Computed values

| Formula | Symmetry | Theory | Result |
|---|---|---|---|
| C₁₂H₆O₂S₂ | P2₁/c | HSE06 hybrid DFT | theoretical VBM–CBM gap 2.51 eV |
| CrLaSbO₆ | Cc | r2SCAN+U | single-crystal elastic constant C46 25.4 GPa |
| rutile MoO2 | P42/mnm | r2SCAN+U | maximum ρλ over the transport axes 72.8 ×10⁻¹⁶ Ω m²; transport spin polarization Pt 100 % |
| AlGa₄Pt₃Sr₂ | P-4m2 | r2SCAN meta-GGA | theoretical band gap with SOC 0.00 eV |
| ZnGeN₂ | P2₁/c | r2SCAN meta-GGA | E(VB) − E(VB−1) 0.00 eV |
| AuIr₂RuLa₆ | R3 | r2SCAN meta-GGA | ωp 2.11 eV; Fermi-surface rms average of vF 2.74 ×10⁵ m/s; interconnect figure of merit ρλ 32.8 ×10⁻¹⁶ Ω m²; ωp,min 2.04 eV; ωp,max 2.24 eV; ρ0λ along the best axis 31.6 ×10⁻¹⁶ Ω m² |
| Ta₆Mg₃O₁₁ | P-3m1 | r2SCAN meta-GGA | me* in the ab plane 1.6 m₀; electron effective mass along the c axis 1.2 m₀ |
| Sr4SnTe5 | I4/mmm | r2SCAN+rVV10 | shear modulus μ 23.1 GPa; E-modulus 57.6 GPa; Poisson's ratio 0.25; density ρ 5.09 g/cm3; bulk modulus B 38.1 GPa; Ranganathan–Ostoja-Starzewski anisotropy index 1.5 |
| AgLaAs₂ | Fmm2 | r2SCAN meta-GGA | Im ε_inter at ħω = 0.5 eV 3.2; Im ε_inter at ħω = 0.75 eV 6.8; Im ε_inter at ħω = 1 eV 11; Im ε_inter at ħω = 1.25 eV 10; Im ε_inter at ħω = 1.5 eV 9.2; Im ε_inter at ħω = 2 eV 12 |
| BiY₄N₃ | P6₃/mmc | r2SCAN meta-GGA | single-crystal elastic constant C11 219 GPa; single-crystal elastic constant C12 82.9 GPa; single-crystal elastic constant C13 71.3 GPa; single-crystal elastic constant C33 222 GPa; single-crystal elastic constant C44 68.3 GPa |
| PdSr₂O₄ | I4/mmm | r2SCAN meta-GGA | palladium 4d occupation number per atom 7.8; mean energy of the filled palladium 4d states measured from the Fermi level -3.89 eV; oxygen 2p occupation number per atom 5.1; mean energy of the filled oxygen 2p states measured from the Fermi level -2.04 eV |
| Ni₂Ca₃Ge₃ | Cmcm | r2SCAN meta-GGA | free-carrier plasma energy without interband screening 3.43 eV; lowest principal unscreened plasma frequency 2.54 eV; energy of the lowest-lying plasmon 14.27 eV; plasmonic figure of merit −ε′/ε″ at 633 nm 0.16; solar absorptance αs (opaque) 48 %; fraction of daylight transmitted by a 10-nm-thick film 35 % |
| Cr₂EuNaO₈ | I-4 | HSE06 hybrid DFT | theoretical Eg (direct) 2.58 eV |
| PdRu₃Y₄ | P4/mmm | r2SCAN meta-GGA | reflectance dip wavelength 390 nm; reflectivity at the dip wavelength 38 % |
| Hg₂BaRb₂S₄ | C2/m | r2SCAN+rVV10 shifted to the HSE06 gap | theoretical absorption threshold measured from the band-gap energy 0.05 eV; direct optical absorption onset E_onset at 10 μm⁻¹ 3.02 eV; direct absorption coefficient at 589 nm 0.35 per μm; maximum theoretical PV efficiency for a 0.5-micrometer-thick absorber (direct absorption only) 19.1 % |
| In₅NiCa | P4/mmm | r2SCAN meta-GGA | real part of the dielectric function at 633 nm -14; Im(ε) at 633 nm 27 |